Computed values

According to HSE06-D3(BJ)//r2SCAN+rVV10, TiI4 adsorbed on OH-terminated amorphous SiO2 (4.1 OH nm⁻²) (slab cell with a surface area of 1.45 nm²) (remark: not checked against measurements; one patch of a glass that a learned potential made; the slab has a lower form) has a ΔE_ads for the molecularly adsorbed state (negative = stable) of -1.07 eV.
According to RPBE//r2SCAN+rVV10, Hf(NO3)4 adsorbed on O-covered TiN(111) (1 ML O in the sites the next N layer would occupy), 1/3 of the O carrying H (slab cell with a surface area of 0.93 nm²) (remark: not checked against measurements; includes a rearrangement of the surface) has a ΔE_ads for the molecularly adsorbed state (negative = stable) of -0.42 eV.
According to optB88-vdW//r2SCAN+rVV10, bis(cyclopentadienyl)ruthenium adsorbed on a full inhibitor layer of acetic acid (bound by AcOH → C2H3O2* + ½ H2; 6.7 per nm²), less one molecule per cell, on bare Cu(111) slab (slab cell with a surface area of 1.48 nm²) (remark: not checked against measurements) has a ΔE_ads for the molecularly adsorbed state (negative = stable) of -0.74 eV.
According to optB88-vdW//r2SCAN+rVV10, bis(cyclopentadienyl)dihydridomolybdenum adsorbed on bare Pt(111) slab (slab cell with a surface area of 1.07 nm²) (remark: not checked against measurements; its electronic state is in doubt; the adsorbed molecule has a nearly broken bond) has a ΔE_ads for the molecularly adsorbed state (negative = stable) of -2.77 eV.
At the optB88-vdW//r2SCAN+rVV10 level, H2O adsorbed on a full inhibitor layer of acetic acid (bound by AcOH → C2H3O2* + ½ H2; 7.4 per nm²) on bare W(110) slab (slab cell with a surface area of 1.48 nm²) (remark: r2SCAN+rVV10 missed its lab check on layers' densities and losses) shows a ΔE_ads for the molecularly adsorbed state (negative = stable) of -0.22 eV.
At the r2SCAN+rVV10 level, butanethiol adsorbed on bare Ru(10-10) slab (slab cell with a surface area of 0.92 nm²) (remark: r2SCAN+rVV10's magnetism here may be an artefact) shows a ΔE_ads for the molecularly adsorbed state (negative = stable) of -2.30 eV.
According to HSE06-D3(BJ)//r2SCAN+rVV10, (1,3-cyclohexadiene)(p-cymene)ruthenium adsorbed on a full inhibitor layer of acetylacetone (enol) (bound by Hacac + NH2* → C5H7O2* + NH3; 3.4 per nm²) on NH2/NH-terminated amorphous Si3N4 (4.3 NH2/nm², 4.3 NH/nm²) (slab cell with a surface area of 1.16 nm²) (remark: not checked against measurements; one patch of a glass that a learned potential made; the slab has a lower form) has a ΔE_ads for the molecularly adsorbed state (negative = stable) of -0.84 eV.
At the optB88-vdW//r2SCAN+rVV10 level, tricarbonyl(trimethylenemethane)ruthenium adsorbed on a full inhibitor layer of acetic acid (bound by AcOH + OH* → C2H3O2* + H2O; 4.1 per nm²), less one molecule per cell, on amorphous MoO3, OH coverage 4.1 nm⁻² (native MoOx model) (slab cell with a surface area of 1.46 nm²) (remark: not checked against measurements; a structure isn't fully relaxed; one patch of a glass that a learned potential made; the reference layer relaxed to a lower form) shows a ΔE_ads for the molecularly adsorbed state (negative = stable) of -0.71 eV.